HSE06 hybrid DFT run on VCu7P4 (P-43m, cubic) finished: calculated band gap = 0.00 eV